First-principles data

compound & space group & case & method & remark & result \\
\hline
Sn4Sb3 & R-3m & - & DFT-r2SCAN & - & phonon-limited resistivity at 300 K 17.6 μΩ cm \\
Rb2CdZn2GeTe6 & P212121 & - & Boltzmann equation in r2SCAN & - & share of the lattice thermal conductivity that is tunnelling between modes in r2SCAN at 300 K 29 %; ratio of the best direction's lattice thermal conductivity to the worst's at 300 K by the Boltzmann equation in r2SCAN 1.62; lattice thermal conductivity in its worst direction at 300 K by the Boltzmann equation in r2SCAN 0.42 W/(m K); mean width of the phonons, as a share of their frequency, in r2SCAN at 300 K 3.5 %; mean lattice thermal conductivity at 300 K by the Boltzmann equation in r2SCAN 0.52 W/(m K) \\
LuZnHfN3 & R3m & temperature: 300 & r2SCAN+rVV10 & - & lattice thermal conductivity in its best direction at 300 K by the Boltzmann equation in r2SCAN 14.39 W/(m K); mean lattice thermal conductivity with one isotope of each element at 300 K by the Boltzmann equation in r2SCAN 12.90 W/(m K); share of the heat-carrying phonons' scattering that is by four-phonon collisions at 300 K by the Boltzmann equation in r2SCAN 7.0 %; free path beyond which half of the heat is carried at 300 K by the Boltzmann equation in r2SCAN 46.8 nm; lattice thermal conductivity along a at 300 K by the Boltzmann equation in r2SCAN 14.39 W/(m K); lattice thermal conductivity along b at 300 K by the Boltzmann equation in r2SCAN 14.39 W/(m K) \\
K2CdSnTeSeS2 & Cm & - & r2SCANh & - & calculated least direct gap 2.88 eV; calculated band gap with spin-orbit coupling 2.81 eV; density 4.12 g/cm³; energy above competing phases 27 meV/atom \\
RbNb6S8 & P-6 & - & DFT-r2SCAN & - & phonon-limited resistivity at 300 K 184.0 μΩ cm \\
NaBi2SbO6(111) surface & Pa-3 & - & r2SCAN+U & perhaps lowered by a distortion & surface energy 1.05 J/m2 \\
MgCN2 & R-3m & - & DD-r2SCANH & - & excess of the least direct gap over the band gap by DD-r2SCANH 0.80 eV \\
VCoB & P-62m & - & DFT-PBEsol & - & shear modulus 156 GPa; Young's modulus 398 GPa \\
AgHgZnInSeS3 & P2221 & - & TASK & - & calculated excess of the least direct gap over the band gap in TASK 0.00 eV \\
ordered In0.75Ga0.25S & Pm & temperature: 300 & r2SCAN+rVV10 & - & lattice thermal conductivity in its best direction at 300 K by the Boltzmann equation in r2SCAN 7.28 W/(m K); mean lattice thermal conductivity with one isotope of each element at 300 K by the Boltzmann equation in r2SCAN 5.39 W/(m K); share of the heat-carrying phonons' scattering that is by four-phonon collisions at 300 K by the Boltzmann equation in r2SCAN 6.0 %; free path beyond which half of the heat is carried at 300 K by the Boltzmann equation in r2SCAN 88.1 nm; lattice thermal conductivity along a at 300 K by the Boltzmann equation in r2SCAN 3.08 W/(m K); lattice thermal conductivity along b at 300 K by the Boltzmann equation in r2SCAN 7.28 W/(m K) \\
ordered Ba0.5Ca0.5FeN & P-4m2 & - & DFT-r2SCAN & - & volume 17.8 Å³/atom \\
ordered Cs2.5Rb0.5InBiAs & C2/m & - & r2SCAN+rVV10 & - & density 5.00 g/cm³; cohesive energy 2.34 eV/atom \\
VMoO5 & P4/n & - & r2SCAN+U+rVV10 & - & bulk modulus 38 GPa \\
Ba(IO3)2 & Cc & - & r2SCAN+rVV10 & - & shear modulus 18.9 GPa; Young's modulus 48.1 GPa \\
BiTa3O9 & Pc & - & DFT-HSE06 & - & volume 12.9 Å³/atom \\
LaBiO3 & R-3 & - & DFT-HSE06 & - & net moment 0.00 μB/atom \\